Computed values

When the band of the O-H stretch of weakly hydrogen-bonded OH bonded to Si (the lower in wavenumber of 2 such; 2 modes per cell) at the reacting site before the step O-H* + SiPh(OMe)3 → O-SiPh(OMe)2* + MeOH on low-cristobalite SiO2(101) (single-silanol coverage: 4.9 nm⁻²) (1.6 nm² surface cell) is calculated with r²SCAN+rVV10 (remark: such values missed their lab check in r2SCAN+rVV10; rough for a hydrogen-bonded group), the anharmonic wavenumber (Morse estimate) is 3499 cm-1.